Simulation summary

ordered MnSe0.5Te0.5 in P2/m; r²SCAN; lattice constant a 3.993 Å; lattice constant b 3.994 Å; lattice constant c 5.634 Å; density 5.848 g/cm³; mean distance to the nearest neighbour 2.817 Å; β of the conventional cell 90.03 °
KZnP in P63/mmc, +1% biaxial strain in the (0001) plane; PBE+D4; energy relative to the unstrained cell 2.028 meV/atom; mean in-plane stress, positive in tension 1.397 GPa
ordered AlP0.2As0.8 in R3m, +0.5% biaxial strain in the (0001) plane; GFN1-xTB (tight binding); volume 21.7 Å³/atom
ordered Mg0.5Zn0.5O in R3m, +2.4% uniaxial strain along [11-20]; GGA-PBE; lowest optical phonon at the zone centre (negative if imaginary) 115.9 cm⁻¹; mean electronic relative permittivity 3.853